SrCa$_2$Zn$_5$Ga$_4$ [C2] was studied in LDA, where its volume equals 18 Å³/atom. A neutral zirconium vacancy (V$_{\mathrm{Zr}}$) in Zr$_2$TiGe$_2$ [P4/mbm] (30-atom supercell, referenced to the pure elements) was studied in HSE06 (remark: doubtful: it includes the strain energy of another functional's geometry), where its formation energy equals 3.8 eV.